DFT results

HSE gives K2Si2O5 (C2/c) a calculated least direct gap of 5.96 eV.